## CdPo (F-43m)
r2SCANh results
theoretical VBM–CBM gap: 0.39 eV

## titanium palladium sulfide TiPdS2 (P-6m2)
r2SCAN meta-GGA results
theoretical VBM–CBM gap: 0.00 eV

## SrNiGeN (P4/nmm)
HSE06 hybrid DFT results
theoretical VBM–CBM gap: 0.00 eV

## AsNO (Cc)
B1WC results
theoretical VBM–CBM gap: 3.97 eV

## LaIr (C2/m)
r2SCAN meta-GGA results
theoretical VBM–CBM gap: 0.00 eV

## intermetallic W4CuAgAl6 (C2/m)
HSE06 hybrid DFT results
theoretical VBM–CBM gap: 0.00 eV

## scandium aluminum nitride Sc3AlN4 (Cmmm)
M05-2X results
theoretical VBM–CBM gap: 4.17 eV

## nickel indium fluoride Ni2InF8 (C2/m), at the lattice parameters of Pd2InF8
r2SCAN meta-GGA results
theoretical VBM–CBM gap: 0.00 eV